First-principles data

HSE gives HgPtF₆ (space group R3̄m, no. 166) a magnetic moment per atom of 0.00 μB per atom. r²SCAN gives SrIrAs (space group P2₁3, no. 198) a magnetic moment per atom of 0.00 μB per atom. GGA-PBE gives D1a MoNi₄ a magnetic moment per atom of 0.00 μB per atom. r2SCAN+U predicts that SrCoF₅ (space group C2/c, no. 15) has a magnetic moment per atom of 0.00 μB per atom. r²SCAN predicts that NaOs₃O₉ (space group P3̄m1, no. 164) has a magnetic moment per atom of 0.00 μB per atom. r2SCAN+U gives HeCoF₃ (space group I4₁/amd, no. 141) a magnetic moment per atom of 0.00 μB per atom. GGA-PBEsol gives MgTa₂Ni₉ (space group P3̄m1, no. 164) a magnetic moment per atom of 0.00 μB per atom. r²SCAN gives dirubidium telluride (space group P6₃/mmc, no. 194) a magnetic moment per atom of 0.00 μB per atom. r²SCAN gives MgMnVTe₃ (space group P6̄c2, no. 188) a magnetic moment per atom of 0.00 μB per atom. GGA-PBE predicts that LaP (space group Cmcm) has a magnetic moment per atom of 0.00 μB per atom. r2SCAN+rVV10 predicts that MnNbS₃ (space group R32, no. 155) has a magnetic moment per atom of 0.00 μB per atom. r2SCAN+rVV10 gives magnesium thioindate (space group P3̄m1, no. 164) a magnetic moment per atom of 0.00 μB per atom. GGA-PBE predicts that Ca₃Ni₇B₂ (space group R3̄m, no. 166) has a magnetic moment per atom of 0.00 μB per atom. r2SCAN+rVV10 gives Si₂B₁₅O₁₃S₉ (space group P1̄, no. 2) a magnetic moment per atom of 0.00 μB per atom. r2SCAN+rVV10 predicts that magnesium indium telluride (space group I4̄, no. 82) has a magnetic moment per atom of 0.00 μB per atom. r²SCAN predicts that BaMg2P2 (space group I4/mmm) has a magnetic moment per atom of 0.00 μB per atom.